Computed values

compound & system & functional & remark & base-10 logarithm of the defect diffusivity in cm²/s at 100 °C in the +1 charge state & base-10 logarithm of the defect diffusivity in cm²/s at 200 °C in the +1 charge state & base-10 logarithm of the defect diffusivity in cm²/s at 300 °C in the +1 charge state & base-10 logarithm of the defect diffusivity in cm²/s at 400 °C in the +1 charge state \\
\hline
hydrogen interstitial (H_i) in amorphous InGaZnO$_{4}$ & 168-atom model no. 6 & DD-PBE0 + transition-state theory with r2SCAN prefactors & a learned potential made the glass; the activation energy is too high, to judge by measurements & -19.8 & -16.0 & -13.5 & -11.7 \\